DFT results

r²SCAN on HSE06 geometries run on wurtzite GaN (P63mc), Cr on Ga's site, charge +1, spin 1, about C3v symmetry, nucleus: Ga with 4 N at 1.94 to 1.95 Å, 5.52 Å from the atom with the most spin, mean of 3 alike (remark: the sign means little, as η is near 1) finished: e²qQ/h for ⁶⁹Ga = 2.81 MHz
PBEsol on HSE06 geometries run on beta-Ga₂O₃ (C2/m), Si_{Ga}-V_{Ga} pair, charge -1, spin 1/2, on the Ga site with 4 O at a mean 1.84 Å and the Ga site with 4 O at a mean 1.84 Å, about Cs symmetry, nucleus: Ga with 4 O at 1.84 Å, 4.24 Å from the atom with the most spin (remark: this charge is never the stable one) finished: e²qQ/h for ⁶⁹Ga = 17.5 MHz, N↑ − N↓ in the atom's Voronoi cell = 0.003 electrons
r²SCAN on HSE06 geometries run on InGaZnO4 (P2/m), Co on Ga's site, Ga and Zn ordered in rows, charge +1, spin 3/2, about Cs symmetry, nucleus: Ga with 5 O at 1.86 to 2.14 Å, 3.32 Å from the atom with the most spin, mean of 2 alike (remark: the ground state is unsure; the sign means little, as η is near 1) finished: e²qQ/h for ⁶⁹Ga = -9.61 MHz